Simulation summary

RbCsI2Cl12 [R-3m] by DFT-r2SCAN => directionally averaged hole effective mass (harmonic mean) 1.187 m_0, median photon energy hν for optical transitions 4.527 eV, E_mix (ref. CsICl6 and RbICl6, both R-3m) -0.436 meV/atom
KAgC2 [P42/mmc] by DFT-r2SCAN => directionally averaged hole effective mass (harmonic mean) 1.966 m_0
Zn4Mg2SeS4Te [Cm] by DFT-r2SCAN => directionally averaged hole effective mass (harmonic mean) 0.408 m_0, E_mix (ref. Mg2Zn4Se5Te and Mg2Zn4S5Te, both Cm) -8.607 meV/atom
CdBr2 [P63mc], sheet, 1 layer by r²SCAN+D3(BJ) => directionally averaged hole effective mass (harmonic mean) 0.912 m_0
TeS2 [C2] by rev-vdW-DF2 (remark: doubtful: it relaxed to a cell whose proportions differ from the given one's by over 8%) => directionally averaged hole effective mass (harmonic mean) 0.322 m_0
Tl2KBr3 [Immm] by mBEEF => directionally averaged hole effective mass (harmonic mean) 0.776 m_0
KCN6O2 [P-1] by HISS (remark: doubtful) => directionally averaged hole effective mass (harmonic mean) 2.881 m_0
Cu2K2Si3C [I4mm] by DFT-HSE06 => directionally averaged hole effective mass (harmonic mean) 0.714 m_0
La2SnI2 [P-3m1] by LAK => directionally averaged hole effective mass (harmonic mean) 0.697 m_0
Co8P8Te5Se3 [P1] by SOGGA (remark: doubtful: the gap is so narrow that the bands may be inverted) => directionally averaged hole effective mass (harmonic mean) 0.461 m_0
Hg2Cd3SeTe4 [R3m] by r²SCAN+D3(BJ)-ATM (remark: doubtful: the gap is so narrow that the bands may be inverted) => directionally averaged hole effective mass (harmonic mean) 0.074 m_0
zincblende MgSe by WC => directionally averaged hole effective mass (harmonic mean) 0.489 m_0